{"formula": "(2×1)-reconstructed silicon (100) surface with one bromine atom bonded to each dimer atom", "case": "one impact of a neutral 15 eV Ar atom, incident along the normal, aimed at a point 0.1 Å from the middle of the widest gap between the top atoms, on a line that passes 1.90 Å from Si 1.2 Å below the top and 0.15 Å from Si 2.5 Å below the top, slab at 0 K, depths below the host's highest atom, negative above it", "xc": "r²SCAN molecular dynamics", "remark": "one trajectory, not a mean", "distance from the impinging particle to its closest neighbor after 163.8 fs of simulation time [Å]": 3.17, "distance from the impinging particle to its closest neighbor after 370.8 fs of simulation time [Å]": 3.01, "distance from the impinging particle to its closest neighbor after 577.5 fs of simulation time [Å]": 3.64}